HfGaAl intermetallic [P4/nmm] by SCAN → mean density of states in a window of roughly ±0.4 eV centred on E$_{F}$ 0.387 states/eV per atom
Rb$_{3}$TaS$_{2}$Se$_{2}$ [Fmm2], As replacing S (AsS), 25% As-doped by DSH → calculated energy separation between the highest filled and lowest empty states 2.001 eV, net spin magnetisation per cell 1 μB, largest local magnetic moment (spin contribution) 0.396 μB
TiAu$_{12}$Ag$_{3}$ intermetallic [P4/mmm], neutral Ag vacancy (VAg) (site 1 of 2), 32-atom supercell by PBEsol+DMFT → maximum PM-phase persistent d-shell moment 0.860 μB, largest equal-time local magnetic moment of any d shell 1.780 μB
Mg$_{2}$RhIn intermetallic [Cmcm] by SevenNet-0 (machine-learned potential) → highest zone-center phonon frequency of the computed cell 324.5 cm^-1, enthalpy of mixing ΔH$_{mix}$ from the P63/mmc end members Rh$_{3}$In and Mg$_{3}$In -252.5 meV/atom
Sr$_{3}$Ti$_{2}$O$_{6}$ (strontium titanium oxide) [I4/mmm], (101) facet, t$_{film}$ = 3.8 Å by HSE06 → E$_{vac}$ − E$_{F}$ 2.72 eV
sodium lithium zinc selenide NaLiZnSe₂ [C2/m, no. 12], (010) slab, film thickness 8.1 Å by HISS → electron affinity 2.64 eV
Ta$_{4}$Pt$_{2}$CoNiCu$_{4}$Al$_{4}$ [I-42m] by r2SCAN → cell volume per atom 14.1 A^3/atom
In3Al2N3P2 [Cm] by r2SCAN → cell volume per atom 16.7 A^3/atom
MgRhNiIn intermetallic [F-43m], (110) facet, t$_{film}$ = 8.8 Å by r2SCAN → surface formation energy 1.37 J m⁻²
CsCl-type iron monoaluminide, Mn replacing Al (MnAl), 1 out of 16 by PBEsol → lattice constant a 2.839 Å, avg. dopant–NN distance (8 neighbors) 2.430 Å, change in cell volume per atom -0.686 %
SrO$_{6}$Cl$_{2}$ [Fdd2], Br replacing Cl (BrCl), 1 out of 8 by mBEEF (remark: doubtful: it includes the strain energy of another functional's geometry) → substitution energy E$_{sub}$ 0.48 eV
Ag$_{4}$Sn intermetallic [I4/m] by PET-MAD-S 1.6 (machine-learned potential) → elastic stiffness coefficient c$_{44}$ 21.43 GPa, Hill-averaged Poisson ratio 0.407, polycrystalline longitudinal sound velocity 3.138 km s⁻¹, transverse wave speed c$_{T}$ in a polycrystalline solid 1.243 km s⁻¹, Debye temperature Θ$_{D}$ from the average sound velocity 158.0 K
La3Pt2NiIn3 [P31m] by HISS (remark: doubtful: the average over energy may be far from the value at the Fermi level itself, and can even change the other way) → mean density of states in a window of roughly ±0.4 eV centred on E$_{F}$ 0.519 states/eV per atom
PtZn2Al [P63/mmc], neutral Al vacancy, 32-atom cell, from the pure elements by r2SCAN (remark: doubtful) → formation enthalpy 1.73 eV
ordered In$_{0.25}$Al$_{0.75}$P [R3m], Ti replacing In (TiIn), 1 out of 4 by PBEsol+SOC → net spin magnetisation per cell 1.004 μB, largest local magnetic moment (spin contribution) 0.689 μB, largest single-atom μ$_{orb}$ (magnitude) 0.027 μB
ZrCl$_{2}$I$_{2}$ [P2/c] by DD-r²SCANH → calculated largest E$_{g}$ near the Fermi energy 3.905 eV, calculated energy separation between the highest filled and lowest empty states 3.905 eV
Zr$_{2}$Cu$_{2}$P$_{3}$ (zirconium copper phosphide) [P-1] by LDA → mean density of states in a window of roughly ±0.4 eV centred on E$_{F}$ 0.374 states/eV per atom
ordered In$_{0.75}$Al$_{0.25}$N [Pm] by DSH → calculated largest E$_{g}$ near the Fermi energy 1.526 eV, calculated energy separation between the highest filled and lowest empty states 1.526 eV
VPtGa intermetallic [I4mm], (110) facet, t$_{film}$ = 5.9 Å by r2SCAN → mean density of states in a window of roughly ±0.2 eV centred on E$_{F}$ 0.662 states/eV per atom
Ni$_{2}$MoGe$_{3}$ (nickel molybdenum germanide) [Pmc2$_{1}$] by r2SCAN → cell volume per atom 14.0 A^3/atom
LiCa$_{4}$B$_{3}$N$_{6}$ [Im-3m], neutral H interstitial (H$_\text{i}$), 28-atom supercell by HSE06 → calculated largest E$_{g}$ near the Fermi energy 1.653 eV, calculated energy separation between the highest filled and lowest empty states 1.052 eV, net spin magnetisation per cell 1 μB, largest local magnetic moment (spin contribution) 0.151 μB
Co$_{5}$Cu$_{7}$ intermetallic [Cmmm] by PBEsol → cell volume per atom 10.9 A^3/atom
Ti$_{4}$AuC$_{2}$As [P-6m2], neutral antisite As on the Au sublattice (AsAu), 32-atom supercell by PBEsol → mean density of states in a window of roughly ±0.4 eV centred on E$_{F}$ 0.620 states/eV per atom
Mg$_{6}$Pd$_{2}$Cu intermetallic [P-3m1], (11-20) facet, t$_{film}$ = 6.9 Å by optB88-vdW → mean density of states in a window of roughly ±0.2 eV centred on E$_{F}$ 0.491 states/eV per atom
Ba$_{3}$MgAg$_{2}$ intermetallic [P4/mmm], Au replacing Ag (AuAg), 1 out of 8 by r2SCAN → lattice constant a 4.107 Å, c-axis lattice parameter 12.88 Å, avg. dopant–NN distance (8 neighbors) 3.489 Å, change in cell volume per atom -0.695 %
CaPd$_{4}$Au$_{8}$ intermetallic [C2/m], neutral Au vacancy (VAu) (10-fold site), 26-atom supercell, elemental reference states by PBEsol → formation enthalpy 1.14 eV
Ca3MgF8 [Pm-3m] by r2SCAN → hole effective mass (harmonic mean over directions) 1.996 m0
GeCu2O4 [C2/c], Ti substituting for Ge, 1 in 4 by HSE06 → calculated largest E$_{g}$ near the Fermi energy 3.213 eV, calculated energy separation between the highest filled and lowest empty states 3.213 eV, net spin magnetisation per cell 0.000 μB, largest local magnetic moment (spin contribution) 0.759 μB
ScTi$_{2}$Fe$_{3}$ intermetallic [P4/mmm], vanadium replacing Ti, 1 out of 8 by PET-OMAD-S (machine-learned potential) → substitution energy E$_{sub}$ 0.23 eV
SrB$_{2}$S$_{4}$ [P2/m], Se replacing S (SeS) (site 1 of 2), 1 out of 16 by HSE06 → calculated largest E$_{g}$ near the Fermi energy 3.398 eV, calculated energy separation between the highest filled and lowest empty states 3.398 eV
V3W [Fm-3m], neutral H interstitial, 32-atom cell by HISS → mean density of states in a window of roughly ±0.4 eV centred on E$_{F}$ 0.992 states/eV per atom
BSe (boron monoselenide) [R3m], 2D sheet, 2-layer stack by HSE06+D3 → ionization energy 6.01 eV